h-boron nitride (P6$_3$/mmc), v$_{\mathrm{N}}$ center, at the measured lattice, charge 0, spin 1/2, about Cs symmetry, nucleus: B with 2 N at 1.46 to 1.48 Å, 2.42 Å from the atom with the most spin, mean of 2 alike / DD-PBE0 on HSE06 geometries / isotropic ¹¹B hyperfine coupling a 47.5 MHz / axial ¹¹B hyperfine coupling b (A∥ = a + 2b) 11.5 MHz / quadrupole coupling eQVzz/h of ¹¹B 2.77 MHz / net spin on the atom (in its Voronoi cell) 0.180 electrons